{"compound": "gas-phase dissociative electron attachment e⁻ + Ti(C5Me5)H3 → TiH3⁻ + C5Me5", "method": "ωB97M-V//ωB97X-D3(BJ)", "remark": "not checked against measurements", "thermochemical reaction threshold ΔE(0 K) [eV]": 2.59}
{"compound": "gas-phase dissociative ionization e⁻ + Se(NEtMe)2 → Se(NEtMe) + NEtMe⁺ (rearranged) + 2 e⁻", "method": "ωB97M-V//ωB97X-D3(BJ)", "remark": "not checked against measurements", "thermochemical reaction threshold ΔE(0 K) [eV]": 6.94}
{"compound": "gas-phase dissociative electron attachment e⁻ + MoCl5(hmds) → MoCl5 + hmds⁻", "system": "hmds: bis(trimethylsilyl)amido", "method": "r2SCAN-D4//ωB97X-D3(BJ)", "remark": "not checked against measurements", "thermochemical reaction threshold ΔE(0 K) [eV]": -1.04}
{"compound": "gas-phase dissociative electron attachment e⁻ + MnCp(C2H4)(CO)2 → Mn(C2H4)(CO)2 + Cp⁻", "method": "B2GP-PLYP-D3(BJ)//ωB97X-D3(BJ)", "remark": "not checked against measurements; the double hybrid and the other functionals disagree; spin-contaminated", "thermochemical reaction threshold ΔE(0 K) [eV]": 3.32}
{"compound": "gas-phase ion-pair formation e⁻ + VH(NHMe)3 → VH(NHMe)2⁻ + NHMe⁺ (rearranged) + e⁻", "method": "CCSD(T)//ωB97X-D3(BJ)", "remark": "not checked against measurements; some of this molecule's thresholds have a large triples correction", "thermochemical reaction threshold ΔE(0 K) [eV]": 8.74}
{"compound": "the gas-phase dissociative ionization e⁻ + Mg(OH)(hfac) → Mg(hfac)⁺ + OH + 2 e⁻", "system": "hfac: hexafluoroacetylacetonato", "method": "ωB97M-V//ωB97X-D3(BJ)", "remark": "not checked against measurements", "thermochemical reaction threshold ΔE(0 K) [eV]": 11.52}
{"compound": "gas-phase dissociative electron attachment e⁻ + SeH(NHtBu) → SeH⁻ + NHtBu", "method": "ωB97M-V//ωB97X-D3(BJ)", "remark": "not checked against measurements", "thermochemical reaction threshold ΔE(0 K) [eV]": 0.13}
{"compound": "gas-phase dissociative electron attachment e⁻ + SeMe(tBu) → Se(tBu) + CH3⁻", "method": "PBE0-D3(BJ)//ωB97X-D3(BJ)", "remark": "not checked against measurements", "thermochemical reaction threshold ΔE(0 K) [eV]": 2.71}
{"compound": "the gas-phase ion-pair formation e⁻ + CoCp(CO)(SMe2) → CoCp(CO)⁻ + Me2S⁺ + e⁻", "method": "PBE0-D3(BJ)//ωB97X-D3(BJ)", "remark": "not checked against measurements; the double hybrid and the other functionals disagree; a ground state's spin is unsure", "thermochemical reaction threshold ΔE(0 K) [eV]": 8.28}
{"compound": "the gas-phase ion-pair formation e⁻ + AlH(NMe2)2 → AlH(NMe2)⁻ + NMe2⁺ (rearranged) + e⁻", "method": "PBE0-D3(BJ)//ωB97X-D3(BJ)", "remark": "not checked against measurements", "thermochemical reaction threshold ΔE(0 K) [eV]": 8.59}
{"compound": "gas-phase dissociative ionization e⁻ + HfEt(NMe2)2 → HfEt(NMe2) + NMe2⁺ (rearranged) + 2 e⁻", "method": "PBE0-D3(BJ)//ωB97X-D3(BJ)", "remark": "not checked against measurements; the spin-orbit correction may lower a closed shell slightly too much", "thermochemical reaction threshold ΔE(0 K) [eV]": 9.77}
{"compound": "the gas-phase dissociative electron attachment e⁻ + La(tBu)Cl2 → LaCl2 + tBu⁻", "method": "CCSD(T)//ωB97X-D3(BJ)", "remark": "not checked against measurements", "thermochemical reaction threshold ΔE(0 K) [eV]": 2.61}